First-principles data

According to PBE+U, AgTi2MnF10 (space group Fddd) has an energy of formation of -3.2 eV/atom.
At the DFT (PBE) level, a free-standing 2D crystal of ZrSnS4 shows an energy of formation of -0.9 eV/atom.
At the SevenNet-0 (machine-learned potential) level, LaHgAl3 (space group I4mm) shows an energy of formation of -0.4 eV/atom.
According to DFT (PBE), AlLaFe2O6 (space group R3) (remark: doubtful: it includes the strain energy of another functional's geometry) has an energy of formation of -2.2 eV/atom.